Simulation summary

1. FeAl3Co4 [Im-3m]: PW91 (remark: doubtful: it includes the strain energy of another functional's geometry) energy of mixing from CoFe and CoAl in the Pm-3m structure 5.063 meV/atom